First-principles data

Formula & Symmetry & Method & Result \\
\hline
Rb$_2$AmBr$_6$ & C2/m & r²SCAN+rVV10 & average Bader volume of Rb 29.7 Å^3; average Bader volume of Am 18.8 Å^3; average Bader volume of Br 38.6 Å^3 \\
Na$_2$Ti(OH)$_6$ & R-3 & r²SCAN+rVV10 & cell volume per atom 8.8 Å³/atom \\
lead indium tantalate & C2/m & r²SCAN shifted to the HSE06 gap & refractive index n$_b$ at 589 nm 2.43; index of refraction at 589 nm almost perpendicular to the ab-plane 2.44; refractive index at 589 nm for light polarized at 4° to a 2.47 \\
monoclinic InAgTlCl6 & C2 & r²SCAN+rVV10 & hole eff. mass (2° from [10−1]) 2.6 m_0; hole eff. mass (4° from [101]) 3.1 m_0; hole eff. mass (b direction) 5.2 m_0 \\
Ba$_2$Zr$_3$S$_8$ & C2/m & r²SCAN+rVV10 & slope of E$_g$ versus pressure -13.6 meV/GPa; calculated ∂E$_g$/∂(ln V) 0.71 eV; calculated rate of change of the minimum vertical gap with the natural logarithm of volume 1.24 eV; inverse volume compressibility 52.1 GPa \\
TiNiCuZn & F-43m & DFT-r2SCAN & color coordinate L* 78; CIE a* -3; b* value 5; metric chroma C*$_{ab}$ 6 \\
GaGeO3 & P-31m & DFT-r2SCAN & r²SCAN bandgap excluding SOC 3.00 eV \\
Mg4InSn3 & Pmmm & DFT-r2SCAN & Re ε$_r$ at 633 nm wavelength -11; Im(ε) at 633 nm 20 \\
Na$_2$Nb$_4$O$_{11}$ & Cc & DFT-r2SCAN & E$_f$ -2.81 eV atom⁻¹ \\
Cs$_2$HgSe$_2$ & Pbam & r²SCAN+rVV10 & average Bader volume of Cs 39.3 Å^3; average Bader volume of Hg 38.5 Å^3; average Bader volume of Se 41.2 Å^3 \\
Pd$_4$Au$_4$Bi & I4/mmm & DFT-r2SCAN & bulk modulus B 149 GPa \\
ScZr$_3$F$_{15}$ & R-3c & DFT-r2SCAN & average Bader volume of Sc 8.2 Å^3; average Bader volume of Zr 9.2 Å^3; average Bader volume of F 13.1 Å^3 \\
SrHg$_4$F$_{10}$ & I4/m & DFT-r2SCAN & effective mass of electrons 0.40 m_0 \\
ordered Ba$_{0.75}$Sr$_{0.25}$Ag & Pm & DFT-r2SCAN & mean Bader charge on barium atoms 1.09 e; mean Bader charge on strontium atoms 1.26 e; mean Bader charge on silver atoms -1.14 e \\
LaAu4In3 & R-3m & DFT-r2SCAN & Re ε$_r$ at 633 nm wavelength -9.0; Im(ε) at 633 nm 25 \\
C$_{13}$H$_{22}$O & P-1 & r²SCAN+rVV10 shifted to the HSE06 gap & long-wavelength refractive index 1.60; optical dielectric constant 2.55; refractive index at a wavelength of 589 nm 1.61; double refraction at long wavelengths 0.082; refractive-index anisotropy at 589 nm 0.090; Abbe coefficient 53 \\